Simulation summary

| compound | system | method | remark | result |
|---|---|---|---|---|
| near-interfacial H_i defect in an a-Al2O3/a-In3GaZn2O8 stack | amorphous In3GaZn2O8 layer, 2.8 Å away from interface 1, bonded to 1 oxygen when the charge is +1, and to 1 indium and 1 zinc when it is -1 | TASK | one site in one model; one charge is only metastable; the glass itself may hold the carrier; its depth differs with its charge; the same calculation in HSE06 missed its lab check | Fermi level above the amorphous In3GaZn2O8 VBM at which charge states +1 and -1 have equal formation energy 2.29 eV |
| an O vacancy with added H near the interface of amorphous HfO2 on amorphous In3GaZn2O8 | 0.0 Å into the amorphous HfO2 from interface 2 | DFT (r2SCAN) | one site in one model; one charge is only metastable; the glass itself may hold the carrier; the passivant doesn't stay bonded at the defect; includes a wider rearrangement of the stack; the same calculation in HSE06 missed its lab check | Fermi level above the amorphous In3GaZn2O8 VBM at which charge states +3 and +1 have equal formation energy 1.88 eV |